{"compound": "nickel germanide", "space_group": "P213", "system": "fixed NiSi cell", "method": "r²SCAN+SOC", "density of states N(E) averaged over approximately EF ± 0.2 eV [states/eV per atom]": 0.317}
{"compound": "ZrGe", "space_group": "Cmcm", "system": "+3% biaxial strain in the (001) plane", "method": "SCAN", "density of states N(E) averaged over approximately EF ± 0.2 eV [states/eV per atom]": 0.335, "mean magnitude of the group velocity on the Fermi surface [10⁵ m/s]": 4.488, "strain energy Es [meV atom⁻¹]": 22.38, "mean in-plane normal stress in the tension-positive convention [GPa]": 6.156}